DFT-LDA predicts that the (11-20) surface of InBiTe2 (space group R3m) (6.6 Å film) has an ionisation energy of 4.65 eV.
HSE06 hybrid DFT predicts that NbV3O10 (space group P1) (remark: doubtful: it relaxed to a cell whose proportions differ from the given one's by over 8%) has a ΔE_mix vs. C2/m Nb₂O₅ and C2/m V₂O₅ of 29.57 meV/atom.
r2SCAN meta-GGA gives the (101) surface of Cs2IrCl4Br2 (space group I4/mmm) (11.9 Å film) (remark: doubtful: the gap is so narrow that the bands may be crossed or inverted) a calculated band-gap energy of 0.13 eV.
BEEF-vdW predicts that In replacing Ru (In_Ru) (site 1 of 2) in Co₃IrRu₂ (space group Amm2) (1 in 12) has a density of states within about 0.4 eV of the Fermi energy of 1.358 states/eV per atom, a spin polarization ratio near the Fermi energy of 1.37 %, a total magnetization of the cell of 21.23 Bohr magnetons and a maximum local spin moment of 1.321 Bohr magnetons.
BEEF-vdW predicts that Pt₁₀Mn₂AsP (space group I4/mmm) (remark: doubtful: it includes the strain energy of another functional's geometry) has an E_f of -0.33 eV/atom.
r2SCAN+SOC predicts that ScSrSb (space group P4/nmm) has a calculated band-gap energy of 0.00 eV.
N12 gives Cu₃Hf₅ (space group P4/mmm) a density of states within about 0.4 eV of the Fermi energy of 0.777 states/eV per atom.
DFT (PBEsol) gives Pd replacing Si (Pd_Si) in Cr3Si-type Nb₃Si (1 in 8) a density of states within about 0.4 eV of the Fermi energy of 1.015 states/eV per atom.